Calculated properties

Sc5PtAu4 (space group P4/mmm); DFT (PBEsol); cell volume per atom: 18.6 Å^3/atom
Ti₂ZnRh₅ (space group No. 139); DFT (PBEsol); E_form: -0.65 eV/atom
ilmenite-type ZnSiO₃, +2% biaxial strain parallel to (10-10), zero out-of-plane strain; HSE06 hybrid DFT; average electron effective mass: 0.35 m0
D019 Fe₃Ga (space group No. 194), 120° magnetic order; DFT (PBEsol); magnetic moment: 0.00 μB per atom
HgInGa₄Te₈ (space group No. 111); PET-MAD-S 1.6 (machine-learned potential) (remark: without LO-TO splitting); highest phonon wavenumber at q = 0 (without LO–TO splitting): 223 1/cm
C2H7N3O2 (space group P-1); HSE06+D3; average electron effective mass: 3.16 m0
HfTiCu (space group No. 129); PET-MAD-S 1.6 (machine-learned potential); GH: 57.33 GPa; VRH-averaged elastic modulus E: 147.2 GPa; stiffness matrix element C11: 176.5 GPa; stiffness matrix element C12: 69.75 GPa; stiffness matrix element C13: 91.49 GPa; stiffness matrix element C33: 161.1 GPa
Ba₂PtFeZn₆ (space group No. 225); DFT-LDA; density of electronic states g(E) within roughly 0.2 eV on either side of the Fermi level: 0.521 states/eV per atom
CdSnCl₆ (space group No. 148); DFT (PBEsol) (remark: without LO-TO splitting); highest phonon wavenumber at q = 0 (without LO–TO splitting): 302 1/cm
W₂Co₃Al₃ (space group No. 99); AM05; density of electronic states g(E) within roughly 0.2 eV on either side of the Fermi level: 0.816 states/eV per atom
Zr₂Ti₂C₃ (space group No. 12); PBEsol+DMFT; largest long-lived d-shell local moment in the paramagnetic state: 0.063 μB; largest instantaneous d-shell moment m_inst: 1.515 μB; quasiparticle mass renormalisation: 1.070
FeBi₂ (space group No. 140), 90° spin-spiral state; DFT (PBEsol) (remark: doubtful); energy difference E − E(ferromagnetic start): 120.8 meV per Fe atom
PbSn₂HgSe₄ (space group No. 10); HSEsol; density of electronic states g(E) within roughly 0.4 eV on either side of the Fermi level: 0.176 states/eV per atom
C₁₀H₈As₃O₆Nb (space group No. 5); rVV10; computed E_gap: 1.56 eV
NbRuIrCu (space group No. 47), +2.4% biaxial strain parallel to (001), zero out-of-plane strain; r2SCAN meta-GGA; avg. NN distance rNN: 2.727 Å; minimum distance from Nb to its nearest neighbors: 2.727 Å; maximum first-shell bond length around niobium: 2.836 Å
TlGaSTe (space group No. 156), (0001)-plane biaxial strain: +1%; r2SCAN+D3(BJ); cell volume per atom: 29.2 Å^3/atom
CuPtCo₂O₄ (space group No. 13), under 6 GPa; PBEsol+DMFT; largest long-lived d-shell local moment in the paramagnetic state: 0.011 μB; largest instantaneous d-shell moment m_inst: 1.042 μB; quasiparticle mass renormalisation: 1.030
LaAuS₂ (space group No. 58); r2SCAN meta-GGA; E_form: -1.62 eV/atom
Zr2Au2Al3Ga (space group Fmmm); r2SCAN meta-GGA; density of electronic states g(E) within roughly 0.2 eV on either side of the Fermi level: 0.384 states/eV per atom
Mg₄NiRhPd₂Sb₄ (space group No. 23); DFT (PBEsol); cell volume per atom: 19.4 Å^3/atom
W2MnPtNi2 (space group P4mm); AM05; magnetic moment: 0.00 μB per atom
LaCdPS (space group No. 166), at the lattice parameters of LaZnPS; PET-MAD-S 1.6 (machine-learned potential); stiffness matrix element C44: 32.00 GPa; VRH Poisson's ratio: 0.342; polycrystalline longitudinal elastic wave velocity vl: 4.431 km s⁻¹; speed of sound (shear waves, polycrystal): 2.174 km s⁻¹; elastic Debye temperature θD: 253.9 K
Mo₃InC₂ (space group No. 194); DFT (PBEsol); E_form: -0.03 eV/atom
CaB₄O₇ (space group No. 63), (001)-plane biaxial strain: +1.2%; DFT (PBEsol); computed E_gap: 6.55 eV